Calculated properties

With DFT-r2SCAN, we obtain for neutral B_i in tetragonal WPt6Ni in P4/mmm (32-atom supercell) a displacement d_max of the most displaced host atom of 0.115 Å.
With DFT-r2SCAN, we obtain for neutral H_i in monoclinic Sr2FePbO6 in P2_1/c (40-atom supercell) (remark: not the ground state) a displacement d_max of the most displaced host atom of 0.245 Å.